Calculated properties

| crystal | space group | system | theory | remark | static dielectric constant | experimental value |
|---|---|---|---|---|---|---|
| AlB3P4 | No. 215 | - | PBEsol | doubtful | 10.5 | - |
| greenockite (CdS) | - | at 1 GPa | PBEsol | doubtful | 9.4 | CdS (hexagonal, P63mc) at ambient pressure: static permittivity 8.9 (single crystal) |
| WS2 | No. 194 | +3% uniaxial strain along [11-20] | PBE+D3(BJ) | - | 11.9 | - |
| ThSn2O6 | No. 162 | - | r²SCAN | - | 14.5 | - |
| cubic perovskite RbCdF3 | - | +1.5% shear strain between [001] and [110] | PBEsol | - | 17.7 | - |
| B1 MgO | - | -1.2% biaxial strain in the (111) plane | PBE | - | 10.0 | unstrained MgO (Fm-3m): static permittivity 9.7 (298 K) |
| ordered ZnS0.5Se0.5 | No. 156 | at 1 GPa | PBEsol | - | 9.3 | - |
| Mg2ZnO3 | P-3m1 | -1.5% uniaxial strain along [0001] | PBEsol | - | 13.4 | - |
| Ba2TiSnO6 | No. 225 | +1.2% biaxial strain in the (001) plane | PBEsol | - | 36.2 | - |
| Mg3Zn2CdTe6 | No. 157 | - | PBEsol | doubtful | 9.7 | - |
| 6H-SiC | No. 186 | - | PBE | - | 10.5 | static permittivity 10.32 (wurtzite, 6-layer polytype, listed c/a implies six-layer (6H) cell) |
| K3Cl2Br | No. 187 | - | PBE | - | 5.8 | - |